First-principles data

monoclinic Ca2Ge3O8 in C2/m, (1 1 0) surface plane, slab thickness = 15.4 Å by SevenNet-l3i5 (machine-learned potential) -> surface energy per unit area 0.80 J m-2